gaseous Fe(C2Me2)(CO)3, name: (2-butyne)tricarbonyliron by binary-encounter-Bethe (BEB) theory on Hartree-Fock orbitals with an ωB97M-V threshold (remark: not checked against measurements; its ionization threshold is unsure; Hartree-Fock's electronic state may differ from DFT's) → total ionisation cross section σ_ion for 8 eV electrons 0.00328 Å², total ionisation cross section σ_ion for 10 eV electrons 0.333 Å², total ionisation cross section σ_ion for 12 eV electrons 1.06 Å², total ionisation cross section σ_ion for 15 eV electrons 2.20 Å², total ionisation cross section σ_ion for 20 eV electrons 5.40 Å², total ionisation cross section σ_ion for 30 eV electrons 11.6 Å²
gaseous BMe(OMe), name: methoxo(methyl)boron by binary-encounter-Bethe (BEB) theory on Hartree-Fock orbitals with an ωB97M-V threshold (remark: not checked against measurements) → total ionisation cross section σ_ion for 8 eV electrons 0.112 Å², total ionisation cross section σ_ion for 10 eV electrons 0.413 Å², total ionisation cross section σ_ion for 12 eV electrons 0.670 Å², total ionisation cross section σ_ion for 15 eV electrons 1.20 Å², total ionisation cross section σ_ion for 20 eV electrons 3.01 Å², total ionisation cross section σ_ion for 30 eV electrons 5.91 Å²
gaseous Pt(allyl)2, name: bis(allyl)platinum by binary-encounter-Bethe (BEB) theory on Hartree-Fock orbitals with an ωB97M-V threshold (remark: not checked against measurements; Hartree-Fock's electronic state may differ from DFT's) → total ionisation cross section σ_ion for 8 eV electrons 0.0280 Å², total ionisation cross section σ_ion for 10 eV electrons 0.544 Å², total ionisation cross section σ_ion for 12 eV electrons 1.51 Å², total ionisation cross section σ_ion for 15 eV electrons 3.71 Å², total ionisation cross section σ_ion for 20 eV electrons 8.07 Å², total ionisation cross section σ_ion for 30 eV electrons 14.5 Å²
gaseous Rh(EtCp), name: (ethylcyclopentadienyl)rhodium by binary-encounter-Bethe (BEB) theory on Hartree-Fock orbitals with an ωB97M-V threshold (remark: not checked against measurements; Hartree-Fock's electronic state may differ from DFT's) → total ionisation cross section σ_ion for 8 eV electrons 0.390 Å², total ionisation cross section σ_ion for 10 eV electrons 1.27 Å², total ionisation cross section σ_ion for 12 eV electrons 2.45 Å², total ionisation cross section σ_ion for 15 eV electrons 4.76 Å², total ionisation cross section σ_ion for 20 eV electrons 9.41 Å², total ionisation cross section σ_ion for 30 eV electrons 16.1 Å²
gaseous GeH2Ph, name: dihydrido(phenyl)germanium by binary-encounter-Bethe (BEB) theory on Hartree-Fock orbitals with an ωB97M-V threshold (remark: not checked against measurements) → total ionisation cross section σ_ion for 8 eV electrons 0.0860 Å², total ionisation cross section σ_ion for 10 eV electrons 0.498 Å², total ionisation cross section σ_ion for 12 eV electrons 1.41 Å², total ionisation cross section σ_ion for 15 eV electrons 3.29 Å², total ionisation cross section σ_ion for 20 eV electrons 6.79 Å², total ionisation cross section σ_ion for 30 eV electrons 11.9 Å²
gaseous AlH(OMe), name: hydrido(methoxo)aluminium by binary-encounter-Bethe (BEB) theory on Hartree-Fock orbitals with an ωB97M-V threshold (remark: not checked against measurements) → total ionisation cross section σ_ion for 8 eV electrons 0.0804 Å², total ionisation cross section σ_ion for 10 eV electrons 0.491 Å², total ionisation cross section σ_ion for 12 eV electrons 0.840 Å², total ionisation cross section σ_ion for 15 eV electrons 1.78 Å², total ionisation cross section σ_ion for 20 eV electrons 3.46 Å², total ionisation cross section σ_ion for 30 eV electrons 5.82 Å²
gaseous GaMe2(NiPr2), name: (diisopropylamido)dimethylgallium by binary-encounter-Bethe (BEB) theory on Hartree-Fock orbitals with an ωB97M-V threshold (remark: not checked against measurements) → total ionisation cross section σ_ion for 8 eV electrons 0.0739 Å², total ionisation cross section σ_ion for 10 eV electrons 0.482 Å², total ionisation cross section σ_ion for 12 eV electrons 1.12 Å², total ionisation cross section σ_ion for 15 eV electrons 3.08 Å², total ionisation cross section σ_ion for 20 eV electrons 9.06 Å², total ionisation cross section σ_ion for 30 eV electrons 17.8 Å²
gaseous MoCp, name: (cyclopentadienyl)molybdenum by binary-encounter-Bethe (BEB) theory on Hartree-Fock orbitals with an ωB97M-V threshold (remark: not checked against measurements; Hartree-Fock's electronic state may differ from DFT's) → total ionisation cross section σ_ion for 8 eV electrons 0.662 Å², total ionisation cross section σ_ion for 10 eV electrons 1.61 Å², total ionisation cross section σ_ion for 12 eV electrons 2.92 Å², total ionisation cross section σ_ion for 15 eV electrons 4.80 Å², total ionisation cross section σ_ion for 20 eV electrons 8.11 Å², total ionisation cross section σ_ion for 30 eV electrons 12.6 Å²